First-principles data

Q: What does harmonic transition-state theory on RPBE//rev-vdW-DF2 give for *MoO2(C2H5)Br → *MoO2(C2H4)Br + *H over Mo(110)?
A: The log₁₀ of the forward rate constant kf (s⁻¹) at 200 °C is 5.1, the log₁₀ of the forward rate constant kf (s⁻¹) at 300 °C is 6.4, the log₁₀ of the forward rate constant kf (s⁻¹) at 400 °C is 7.3 and the log10(k_rev/s⁻¹) at 300 °C, per site at unit coverages is 3.1.

Task: estimate the harmonic transition-state theory on rev-vdW-DF2 result for the reaction Ru(C2H5)Cp(CO)2* + O* → Ru(CH3CH)Cp(CO)2* + OH* on Ru(0001) precovered with 5.0 O per nm² (A = 1.59 nm²) (remark: this method missed its lab check on clean surfaces' barriers; may be too fast, as any rise to the separated fragments isn't counted).
Answer: log10 k_fwd (s⁻¹ per site, unit coverages) at 200 °C 2.9, log10 k_fwd (s⁻¹ per site, unit coverages) at 300 °C 4.6 and log10 k_fwd (s⁻¹ per site, unit coverages) at 400 °C 5.9